Calculated properties

lanthanum aluminum germanide in P6_3/mmc
functional: rVV10
density of states within about 0.4 eV of the Fermi level: 0.432 states/eV per atom

NiCu3, (001)-oriented film, ~13 Å thick ({10-10} of the parent hexagonal lattice), outermost Cu replaced by Ag
functional: HSEsol
density of states within about 0.2 eV of the Fermi level: 0.273 states/eV per atom